Relaxed structures from a DFT study of these cases:
- an As dangling bond (backed by one As, one Ga and one In) with added Cl near the interface of Al2O3 on As-terminated In0.5Ga0.5As(001)
- an As dangling bond (backed by one As, one Ga and one In) near the interface of Al2O3 on As-terminated In0.5Ga0.5As(001)

They can include metastable forms and reference structures, such as a clean host or a free molecule. Learned potentials proposed many of the starting structures, and made any amorphous part.

A periodic cell (Al58As56ClGa24H3In24O81), relaxed in HSE06:
247
Lattice="11.849 0 0 0 11.7451 0 -0.5169 -0.4714 31.2563" pbc="T T T"
As 7.926 2.028 0.241
As 4.129 4.687 0.179
As 9.464 9.669 0.226
As 10.599 4.808 0.297
As 0.592 6.515 0.308
As 8.011 7.68 0.251
As 1.436 1.22 0.369
H 5.241 5.697 0.426
As 3.435 9.278 0.636
In 5.716 2.881 1.629
In 5.753 8.63 1.577
In 11.43 8.616 1.663
Ga 8.568 11.49 1.686
In 11.6 2.93 1.785
Ga 2.521 5.757 1.767
Ga 8.938 5.883 1.799
Ga 2.74 11.332 1.755
As 4.103 1.299 3.037
As 10.006 1.279 3.089
As 7.338 4.364 3.086
As 4.113 7.133 3.154
As 1.229 10.03 3.203
As 7.189 10.111 3.218
As 1.419 4.194 3.318
As 10.084 7.251 3.439
Ga 8.641 2.793 4.556
Ga 2.726 8.608 4.611
Ga 2.798 2.711 4.681
In 5.67 5.681 4.662
Ga 8.602 8.691 4.731
In 5.632 11.618 4.654
In 11.56 11.572 4.657
In 11.662 5.681 4.774
As 1.367 1.268 6.112
As 7.287 1.331 6.078
As 9.987 4.208 6.128
As 7.232 7.188 6.146
As 4.052 10.119 6.106
As 4.136 4.181 6.159
As 1.405 7.188 6.17
As 9.994 10.137 6.177
In 5.73 2.747 7.643
In 11.627 2.76 7.582
Ga 2.752 5.686 7.592
Ga 8.627 5.72 7.588
In 11.618 8.65 7.622
In 5.66 8.678 7.612
Ga 2.717 11.562 7.614
Ga 8.638 11.621 7.592
As 4.109 1.277 9.09
As 10.027 1.307 9.059
As 1.363 4.245 9.055
As 7.287 4.267 9.096
As 4.094 7.158 9.062
As 10.002 7.176 9.075
As 1.362 10.113 9.103
As 7.28 10.152 9.067
Ga 2.743 2.786 10.521
Ga 8.687 2.795 10.515
In 11.589 5.686 10.538
Ga 2.73 8.601 10.541
Ga 8.648 8.684 10.544
In 5.719 -0.156 10.597
In 11.616 -0.146 10.554
In 5.665 5.72 10.573
As 1.349 1.369 11.991
As 7.327 1.384 12.016
As 10.045 4.189 12.043
As 1.324 7.149 12.005
As 7.262 7.209 12.007
As 4.147 10.033 11.991
As 10.039 10.142 12.036
As 4.093 4.222 12.053
Ga 2.764 -0.166 13.305
Ga 8.625 5.694 13.399
Ga 8.727 -0.038 13.479
Ga 2.643 5.655 13.485
In -0.222 8.642 13.506
In -0.196 2.781 13.602
In 5.764 2.826 13.555
In 5.716 8.627 13.598
As 4.111 1.24 14.8
As 1.395 10.238 14.816
As 3.981 7.102 14.941
As 9.941 7.124 14.87
As 7.372 10.259 14.892
As 10.104 1.327 15.141
As 1.353 4.238 15.147
As 7.287 4.405 15.058
Ga 8.751 8.767 16.304
Ga 2.822 8.854 16.276
In 5.598 -0.207 16.377
Ga 2.751 2.517 16.423
Ga 8.681 2.919 16.468
In 11.496 5.782 16.487
In -0.107 -0.236 16.612
In 5.495 5.712 16.581
As 0.711 7.979 17.492
As 6.549 7.969 17.515
H 8.415 0.312 17.727
As 2.106 0.563 17.793
As 7.309 1.351 17.772
As 4.545 3.504 17.767
As 10.61 9.466 17.904
As 4.649 9.593 17.863
As 9.987 4.504 18.264
H 1.028 7.684 18.944
Al 3.01 3.979 19.461
O 9.61 -0.211 19.746
O 1.411 4.689 19.784
O 6.879 5.92 19.845
Al -0.16 3.771 19.903
Al 6.913 7.862 19.911
O 0.011 1.984 19.991
Al 8.634 5.726 19.982
Al 1.58 1.068 20.094
Al 7.493 1.753 20.199
O 6.946 9.637 20.185
O 4.541 0.375 20.31
O 8.777 7.502 20.395
Al 10.418 1.067 20.515
O 9.157 2.354 20.538
Al 8.344 10.687 20.513
O 3.829 5.186 20.576
Al 5.641 10.846 20.633
Al 4.524 1.99 20.743
O 2.763 2.517 20.662
O 6.129 2.809 20.708
Al 5.479 5.772 20.897
O 7.142 0.18 20.959
Al 2.132 5.858 21.075
O 5.449 7.537 21.102
O 1.147 -0.108 21.295
O 2.622 7.537 21.428
O 11.171 3.886 21.634
O 8.755 4.968 21.608
O 0.395 6.386 21.663
Al 9.847 8.262 21.652
O -0.302 8.9 21.846
O 9.145 9.891 21.873
Al 9.363 3.341 22.036
Al 4.13 8.343 22.017
O 4.738 10.057 22.017
O 10.523 0.747 22.29
O 6.259 5.141 22.416
Al 1.069 7.862 22.425
Al 0.654 10.411 22.375
O 4.443 2.666 22.49
Al 6.208 3.336 22.459
O 2.029 4.79 22.533
O 7.824 2.564 22.655
Al 2.745 3.215 22.728
Al 0.228 4.985 22.705
Al 7.946 5.9 22.927
O 9.28 7.18 22.974
O 1.937 9.407 23.039
Al 9.751 10.857 23.224
Al 11.45 1.858 23.327
O 1.264 2.465 23.286
Al 4.808 10.99 23.581
O 5.92 0.754 23.744
O 10.134 3.004 23.696
O 4.093 7.734 23.719
O 11.418 10.719 23.836
O 8.488 0.027 24.019
Al 7.502 1.491 24.022
O 3.563 0.519 24.122
O 1.172 7.356 24.151
O 6.142 3.162 24.308
O 7.105 7.047 24.254
Al 4.669 1.947 24.422
O 8.339 4.868 24.397
O -0.387 5.185 24.393
O 6.137 10.012 24.364
O 9.059 9.448 24.507
O 3.252 3.291 24.605
Al 8.841 7.726 24.612
Al 2.573 8.586 24.574
Al 5.395 7.192 24.768
Al 9.974 4.282 24.93
O 3.775 9.969 24.857
Al 7.72 10.449 24.944
O 0.058 1.37 24.967
Al 6.674 4.659 25.085
Al 1.58 2.372 25.196
O 5.091 5.492 25.233
Al -0.093 -0.289 25.409
Al 0.73 6.198 25.439
Al 3.053 -0.298 25.679
O 7.946 1.673 25.809
Al 3.565 4.641 25.779
O 9.707 7.048 25.916
O 2.418 5.909 25.959
Al 5.341 9.841 25.987
O 1.388 10.728 25.954
O 5 1.943 26.235
O 2.511 1.293 26.295
O 1.04 3.629 26.254
O 5.328 8.088 26.302
O 2.216 8.412 26.327
O 10.431 0.109 26.545
O 9.874 3.459 26.482
O 7.135 10.212 26.581
Al 9.553 1.685 26.652
Al 6.6 2.35 26.74
O 6.821 4.116 26.729
O 4.445 11.093 26.883
O 0.28 6.7 27.157
O 3.607 3.866 27.402
Al 10.32 7.759 27.387
O 11.187 9.329 27.372
Al 1.175 9.545 27.367
Al 3.596 2.059 27.489
Al 2.216 6.984 27.509
Al 1.161 3.646 27.977
Al 5.242 7.618 28.032
Al 10.739 10.931 28.096
O 3.892 6.521 28.243
O 8.582 8.405 28.166
Al 7.792 9.984 28.223
Al 6.78 4.859 28.324
O 9.432 1.938 28.423
O 6.952 2.014 28.395
Al 9.732 3.715 28.37
O 6.644 6.607 28.376
O 0.611 11.189 28.415
O 1.964 2.162 28.62
O -0.441 4.15 28.625
Al 4.843 11.223 28.631
O 1.794 5.257 28.668
O 1.871 8.473 28.676
O 9.082 11.131 28.651
O 8.467 4.9 28.761
O 4.776 9.145 28.79
O 4.523 1.345 28.866
O 10.269 6.758 28.869
Al 3.669 4.869 28.951
Al -0.015 5.867 29.007
O 6.62 11.133 28.979
Al 8.43 6.842 29.128
Al 8.02 0.782 29.205
O 5.469 4.103 29.209
Al 1.753 0.497 29.285
O 3.112 11.049 29.253
Al 3.153 9.28 29.611
Al 5.741 2.36 29.684
Cl 10.977 11.271 31.013

A periodic cell (Al58As56Ga24H4In24O81), relaxed in r2SCAN:
247
Lattice="11.849 0 0 0 11.7451 0 -0.5169 -0.4714 31.2563" pbc="T T T"
As 7.913 2.042 0.247
As 4.131 4.675 0.204
As 1.879 1.581 0.341
As 8.114 7.712 0.262
As 10.624 4.807 0.391
H 5.206 5.751 0.375
As 0.659 6.461 0.487
As 3.48 9.381 0.624
As 9.586 9.672 0.648
In 11.753 2.74 1.591
In 5.785 8.685 1.565
Ga 2.746 11.501 1.632
In 5.695 2.931 1.702
Ga 8.479 11.714 1.748
Ga 2.605 5.651 1.907
Ga 9.004 5.918 1.871
In 11.693 8.571 1.888
As 4.18 1.283 3.119
As 10.075 1.329 3.104
As 7.386 4.402 3.116
As 4.168 7.16 3.171
As 7.244 10.138 3.233
As 1.392 4.091 3.335
As 1.398 10.151 3.258
As 10.146 7.26 3.527
Ga 8.707 2.829 4.574
Ga 2.861 2.716 4.701
In 5.721 5.714 4.697
Ga 2.814 8.645 4.652
In 11.607 11.601 4.683
In 5.716 11.652 4.723
In 11.741 5.644 4.817
Ga 8.666 8.734 4.779
As 1.431 1.28 6.145
As 7.378 1.363 6.12
As 4.181 4.202 6.18
As 10.034 4.217 6.173
As 1.474 7.203 6.178
As 7.294 7.215 6.174
As 4.133 10.131 6.157
As 10.053 10.166 6.217
Ga 8.703 -0.098 7.633
In 11.685 2.763 7.614
Ga 2.809 5.703 7.612
Ga 8.678 5.736 7.614
In 11.678 8.65 7.639
Ga 2.769 11.568 7.639
In 5.778 2.764 7.66
In 5.724 8.685 7.663
As 4.155 1.289 9.108
As 10.083 1.321 9.099
As 1.419 4.263 9.074
As 7.338 4.281 9.117
As 4.142 7.163 9.092
As 10.049 7.189 9.095
As 1.42 10.116 9.123
As 7.344 10.172 9.098
Ga 2.788 2.793 10.534
Ga 8.732 2.808 10.537
In 5.762 -0.146 10.619
In 11.669 -0.147 10.576
In 5.71 5.721 10.599
In 11.632 5.689 10.556
Ga 2.777 8.605 10.56
Ga 8.699 8.695 10.565
As 1.399 1.375 12.005
As 7.374 1.395 12.032
As 1.369 7.154 12.018
As 7.313 7.216 12.021
As 4.187 10.036 12.007
As 4.128 4.224 12.07
As 10.083 4.196 12.063
As 10.082 10.148 12.056
Ga 2.799 -0.17 13.315
Ga 8.665 5.701 13.415
Ga 8.767 -0.033 13.49
Ga 2.677 5.655 13.494
In -0.183 8.64 13.521
In -0.159 2.777 13.614
In 5.799 2.827 13.568
In 5.757 8.626 13.612
As 4.143 1.232 14.8
As 1.431 10.239 14.829
As 4.011 7.098 14.946
As 9.974 7.127 14.886
As 7.422 10.259 14.9
As 7.323 4.408 15.064
As 10.133 1.325 15.154
As 1.394 4.234 15.154
Ga 2.852 8.844 16.283
Ga 8.79 8.77 16.327
In 5.631 -0.217 16.375
Ga 2.784 2.505 16.42
Ga 8.702 2.916 16.469
In 11.53 5.771 16.494
In -0.087 -0.248 16.63
In 5.524 5.704 16.59
As 0.76 7.959 17.513
As 6.587 7.962 17.514
H 8.426 0.312 17.735
As 2.124 0.568 17.799
As 7.321 1.352 17.765
As 4.561 3.494 17.769
As 10.647 9.449 17.944
As 4.672 9.591 17.873
As 9.981 4.496 18.243
H 1.089 7.67 18.964
Al 2.998 3.955 19.435
O 9.6 -0.252 19.74
O 1.396 4.664 19.741
O 6.874 5.89 19.82
Al -0.173 3.738 19.856
Al 6.916 7.84 19.907
O -0.003 1.95 19.969
Al 8.63 5.704 19.968
Al 1.574 1.048 20.093
Al 7.466 1.74 20.19
O 6.937 9.611 20.189
O 4.515 0.36 20.306
O 8.77 7.479 20.4
Al 10.4 1.039 20.497
O 9.136 2.326 20.515
Al 8.327 10.665 20.522
O 3.811 5.167 20.553
Al 5.617 10.82 20.608
Al 4.503 1.977 20.738
O 2.736 2.505 20.662
O 6.105 2.803 20.694
O 7.12 0.164 20.947
Al 5.47 5.744 20.87
Al 2.117 5.849 21.03
O 5.449 7.511 21.079
O 1.155 -0.127 21.298
O 2.624 7.523 21.41
O 11.137 3.865 21.58
O 8.737 4.955 21.598
O 0.372 6.398 21.584
Al 9.848 8.242 21.655
O -0.308 8.896 21.862
O 9.129 9.867 21.882
Al 9.332 3.319 22.006
Al 4.14 8.313 22.004
O 4.723 10.032 22
O 10.504 0.724 22.275
Al 6.181 3.33 22.45
O 6.237 5.131 22.399
Al 1.072 7.842 22.408
Al 0.656 10.399 22.387
O 4.419 2.655 22.482
O 1.971 4.762 22.482
O 7.792 2.543 22.633
Al 0.171 4.997 22.613
Al 2.709 3.195 22.699
Al 7.925 5.903 22.913
O 9.3 7.157 22.983
O 1.918 9.38 23.063
Al 9.741 10.841 23.227
Al 11.41 1.837 23.33
O 1.239 2.415 23.285
Al 4.788 10.968 23.565
O 5.889 0.735 23.742
O 10.091 2.984 23.663
O 4.109 7.709 23.709
O 11.42 10.741 23.84
O 8.472 0.02 24.008
Al 7.467 1.476 24.009
O 3.531 0.503 24.087
O 1.246 7.242 24.094
O 7.102 7.075 24.205
O 6.12 3.141 24.299
O 11.424 5.16 24.295
Al 4.63 1.935 24.411
O 8.312 4.852 24.376
O 6.129 9.992 24.354
O 9.062 9.441 24.524
O 3.227 3.312 24.583
Al 8.819 7.717 24.614
Al 2.584 8.531 24.569
Al 5.411 7.182 24.768
O 3.755 9.958 24.843
Al 9.952 4.278 24.885
Al 7.708 10.442 24.948
O -0.035 1.423 25.021
Al 6.689 4.606 25.102
Al 1.529 2.421 25.171
O 5.141 5.476 25.25
Al 0.846 5.985 25.328
Al -0.126 -0.266 25.415
Al 3.016 -0.296 25.653
O 7.889 1.652 25.809
Al 3.628 4.618 25.784
O 2.528 5.923 25.934
O 9.565 6.969 25.96
Al 5.311 9.84 25.976
O 1.348 10.776 26.007
O 2.465 1.327 26.22
O 4.936 1.975 26.24
O 0.992 3.774 26.164
O 5.329 8.081 26.302
O 2.224 8.448 26.327
O 9.86 3.443 26.437
O 10.32 0.034 26.492
Al 9.516 1.657 26.602
O 7.103 10.249 26.584
Al 6.546 2.314 26.766
O 6.823 4.076 26.75
O 4.423 11.126 26.846
O 0.314 6.671 26.892
Al 10.618 7.525 27.22
O 11.152 9.235 27.266
O 3.514 3.86 27.426
Al 1.14 9.551 27.369
Al 3.489 2.042 27.498
Al 2.158 6.978 27.466
Al 1.101 3.68 27.922
Al 5.216 7.609 28.038
Al 10.596 10.798 27.993
Al 9.689 3.701 28.295
Al 6.756 4.83 28.345
O 3.842 6.525 28.257
Al 7.663 10.018 28.257
O 9.359 1.93 28.37
O 6.873 2.021 28.438
O 6.594 6.566 28.412
O 8.373 8.469 28.394
O 1.815 2.131 28.502
O 0.399 11.113 28.487
O 11.354 4.108 28.646
Al 4.733 11.221 28.613
O 1.691 5.287 28.683
O 1.769 8.42 28.67
O 9.025 11.111 28.722
O 8.465 4.906 28.754
O 10.345 6.757 28.819
O 4.706 9.154 28.755
O 4.42 1.336 28.876
Al 3.618 4.881 28.967
O 6.522 11.179 28.997
Al 8.439 6.853 29.082
O 2.945 11.011 29.098
Al 7.974 0.803 29.209
O 5.412 4.093 29.209
Al 1.557 0.473 29.311
Al -0.079 5.728 29.332
Al 3.066 9.266 29.567
Al 5.629 2.346 29.706
H 9.485 9.409 30.471
